Computed values

With r2SCAN + Landauer transport, we obtain for C solute at an interstitial site of the Σ27 (1 -4 1)/(-11 -4 5) asymmetric boundary in fcc Cu, 35.4° (site 1 of 65, sorted from most to least stable with an ML potential, 1.23 solute atoms nm⁻²) (remark: this method missed its lab check on pure metals' clean boundaries; the solute changed the boundary's structure) a RA_doped − RA_clean of 0.114 fΩ m², a specific resistance of 0.281 fΩ m², a mean probability of electron backscattering at the interface of 24.1 % and a Landauer G/A of 0.8581 ×10¹⁵ S/m². Calculations on F at the Σ5 (001) twist grain boundary in bcc Mo (interstitial, 1.01 solute atoms per nm²) with LAK + Landauer transport (remark: the same calculation in r2SCAN missed its lab check on pure metals' clean boundaries; may not be converged) yield a RA_doped − RA_clean of 0.1 fΩ m², a specific resistance of 1.29 fΩ m², a mean probability of electron backscattering at the interface of 60.7 % and a Landauer G/A of 0.4701 ×10¹⁵ S/m². Calculations on the interstitially B-doped Σ9 (221)[1-10] STGB in NiAl (structure type CsCl) (1.35 at/nm² of solute) with LAK + Landauer transport (remark: the same calculation in r2SCAN missed its lab check on pure metals' clean boundaries; a lower structure may exist; may not be converged) yield a RA_doped − RA_clean of 0.15 fΩ m², a specific resistance of 1.33 fΩ m², a mean probability of electron backscattering at the interface of 58.5 % and a Landauer G/A of 0.4394 ×10¹⁵ S/m². With LAK + Landauer transport, we obtain for W at the symmetric (10-13)[1-210] tilt GB in Ru (hcp) (sitting substitutionally on Ru positions, solute excess counted as 4.5 solute atoms per nm²) (remark: the same calculation in r2SCAN missed its lab check on pure metals' clean boundaries; may not be converged) a RA_doped − RA_clean of 0.104 fΩ m², a specific resistance of 0.423 fΩ m², a mean probability of electron backscattering at the interface of 42.7 % and a Landauer G/A of 1.010 ×10¹⁵ S/m².